rhombohedral La₂IrTe (R-3m) by r2SCAN, from the optical spectrum → plasma energy of the free electrons 3.57 eV
monoclinic ZrSn₂Se₄ (C2/m) by r2SCAN+rVV10 → shear modulus 10 GPa, Young's modulus 25 GPa
Ba2Ti3O8 (C2/m) by HSE06 → calculated band gap 4.32 eV
TbInF4 (Cm), (010) surface by r²SCAN → surface energy 0.33 J/m2
monoclinic Mg₂Te₁₃ (C2) by r2SCAN+rVV10 → formation energy -0.23 eV/atom
VRuRh5Ir (Immm) by r²SCAN → mean ε2 of the transitions between bands from 800 to 2500 nm 85.4, mean absorption of a small sphere in water from 700 to 1350 nm 2.0 μm² per μm³, mean absorption of a small sphere in water from 400 to 700 nm 6.2 μm² per μm³
orthorhombic Ac₂HPO₂ (Imm2) by r2SCAN+D4 → bulk modulus 66 GPa
Cu7Ni4Ti2VO14 (C2/m) by r²SCAN → formation energy -1.55 eV/atom
Cu3NiSiS5 (P1), wavelength: 555, thickness: 200 by r²SCAN → yellowness b* -8, chroma C* 11, share of sunlight that a flat surface absorbs 66 %, transmittance of daylight through a film 200 nm thick 9 %, width of the hyperbolic range of photon energy 0.00 eV, contrast of the reflectance between polarisations at 555 nm 2 points
triclinic Ti₅WO₁₃ (P-1) by HSE06, of the electrons alone, at long wavelengths → refractive index 2.386, birefringence 0.097
YZr2N3 (I4/mmm) by r²SCAN → shear modulus 159 GPa, Young's modulus 386 GPa
rhombohedral ZnInSbTe (R3m) by r2SCAN+rVV10 → volume 31.6 Å³/atom
tetragonal OsZnGaGe (P4₂nm) by r²SCAN → shear modulus 71.9 GPa, Young's modulus 184 GPa
orthorhombic Gd₃GaO₆ (Cmc2₁) by r²SCAN (remark: the magnetic order is undecided) → largest atomic moment 6.86 μB, magnetisation 0.00 T, lead of parallel spins over the best other order -3 meV per magnetic atom
delafossite cuprous chromite, start: r²SCAN by spin-polarised G0W0 from r2SCAN (with PBEsol+U's spin-orbit coupling added) → band gap by G0W0 from r2SCAN with spin-orbit coupling 2.66 eV, splitting of the conduction edge between the spins by G0W0 from r2SCAN with spin-orbit coupling 0.00 eV, margin from the conduction edge up to the lowest empty d level by G0W0 from r2SCAN with spin-orbit coupling 0.00 eV
orthorhombic BAsO₃ (Pna2₁) by G0W0 with spin-orbit coupling → calculated band gap 7.96 eV
cubic LiTi₃Pd₂O (Fd-3m) by r2SCAN, from the Fermi surface → mean plasma frequency 1.82 eV
anatase-type stannic oxide, temperature: 300 by Boltzmann equation in PET-MAD, on a structure that the potential relaxed and DFT didn't → mean lattice thermal conductivity at 300 K by the Boltzmann equation in a learned potential 23.09 W/(m K), lattice thermal conductivity in its best direction at 300 K by the Boltzmann equation in a learned potential 24.93 W/(m K), lattice thermal conductivity in its worst direction at 300 K by the Boltzmann equation in a learned potential 19.42 W/(m K), ratio of the best direction's lattice thermal conductivity to the worst's at 300 K by the Boltzmann equation in a learned potential 1.28, mean lattice thermal conductivity with one isotope of each element at 300 K by the Boltzmann equation in a learned potential 23.72 W/(m K), mean width of the phonons, as a share of their frequency, at 300 K by the Boltzmann equation in a learned potential 1.05 % [experiment: SnO2 (P42/mnm): thermal conductivity 30.4 W/(m K) (328 K)]
ReRuOs (Ama2) by r²SCAN → bulk modulus 390 GPa
monoclinic Mg₂HgTe₃ (Cc) by r2SCAN+rVV10 → density 5.17 g/cm³, energy above competing phases 12 meV/atom, cohesive energy 2.71 eV/atom
CaPbFeNbO6 (R3) by r2SCAN+U → largest atomic moment 3.98 μB, magnetisation 0.00 T, lead of parallel spins over the best other order -19 meV per magnetic atom
orthorhombic YOsBeB (Pna2₁) by r²SCAN → formation energy -0.49 eV/atom
tetragonal LiAuGa₂Te₄ (I-42m), temperature: 300 by r2SCAN+rVV10 → lattice thermal conductivity in its best direction at 300 K by the Boltzmann equation in r2SCAN 1.02 W/(m K), mean lattice thermal conductivity with one isotope of each element at 300 K by the Boltzmann equation in r2SCAN 0.84 W/(m K), share of the heat-carrying phonons' scattering that is by four-phonon collisions at 300 K by the Boltzmann equation in r2SCAN 26.0 %, free path beyond which half of the heat is carried at 300 K by the Boltzmann equation in r2SCAN 8.3 nm, lattice thermal conductivity along a at 300 K by the Boltzmann equation in r2SCAN 1.02 W/(m K), lattice thermal conductivity along b at 300 K by the Boltzmann equation in r2SCAN 1.02 W/(m K)
orthorhombic Ba₂ThTe₄ (Pbam), temperature: 300 by Boltzmann equation in r2SCAN+rVV10 → mean lattice thermal conductivity at 300 K by the Boltzmann equation in r2SCAN 1.73 W/(m K), lattice thermal conductivity in its worst direction at 300 K by the Boltzmann equation in r2SCAN 1.04 W/(m K), ratio of the best direction's lattice thermal conductivity to the worst's at 300 K by the Boltzmann equation in r2SCAN 2.31, mean width of the phonons, as a share of their frequency, at 300 K by the Boltzmann equation in r2SCAN 1.70 %, share of the lattice thermal conductivity that is tunnelling between modes at 300 K by the Boltzmann equation in r2SCAN 7.09 %
cubic ZnRu₂O₄ (Fd-3m) by r²SCAN → volume 11.0 Å³/atom
orthorhombic arsenic oxychloride (AsOCl) (P2₁2₁2₁), (101) surface plane by r2SCAN+D4 → surface energy 0.13 J/m2
C15 ZrV2 (Fd-3m) by r²SCAN (remark: the magnetic order is undecided) → magnetic moment 0.00 μB/atom
cubic dicalcium germanide (Ca₂Ge) (Fm-3m) by r²SCAN → formation energy -0.72 eV/atom
Y2O2(O2) (C2/m) by HSE06 → lattice thermal conductivity in its best direction at 300 K by the Boltzmann equation in HSE06 17.86 W/(m K)
trigonal CdSn₄Te₅ (P3m1) by r2SCAN+rVV10 → formation energy -0.31 eV/atom
rhombohedral Nb₂Be₃Si (R-3m) by r²SCAN → bulk modulus 183 GPa
orthorhombic BaSnGePN₅ (P2₁2₁2₁) by HSE06 → calculated least direct gap 3.02 eV